DFT results

| Formula | Space group | System | Functional | Remark | Principal ²⁹Si hyperfine value (smallest in size) [MHz] | Principal ²⁹Si hyperfine value (middle in size) [MHz] | Principal ²⁹Si hyperfine value (largest in size) [MHz] |
|---|---|---|---|---|---|---|---|
| 4H-SiC | P63mc | Ge on Si's site next to a vacancy of C, 4H polytype, charge -1, spin 1/2, on the hexagonal site of C and the hexagonal site of Si, about C1 symmetry, nucleus: Si with 4 C at 1.88 to 1.90 Å, 3.09 Å from the atom with the most spin | hybrid DFT (HSE06) | the isotropic part lacks core polarization | -28.6 | -29.5 | -38.4 |
| Si-I | - | C-H pair (C_i–H_i), charge 0, spin 1/2, about C1 symmetry, nucleus: Si with 4 Si at 2.37 to 2.44 Å, 3.34 Å from the atom with the most spin | hybrid DFT (HSE06) | the isotropic part lacks core polarization | -56.3 | -62.7 | -65.8 |